formula, symmetry, system, theory, remark, "segregation energy from the bulk (charge state 0) to the dislocation core (charge state -1), Fermi level at mid-gap, sign chosen so that positive means attraction [eV]", "defect–dislocation interaction energy at defect charge q = +1, with attraction counted as positive [eV]", "defect–dislocation interaction energy at defect charge q = 0, with attraction counted as positive [eV]", "defect–dislocation interaction energy at defect charge q = -1, with attraction counted as positive [eV]"
Si, No. 227, "substitutional Ag on the Si site at the 30° Shockley partial dislocation, Burgers vector 1/6⟨112⟩, line along ⟨110⟩, glide plane (111), core structure: glide set, with its core atoms paired along the line, one defect per 15.4 Å of line", r2SCAN meta-GGA, this method missed its lab check, 1.35, 1.27, 1.28, 1.51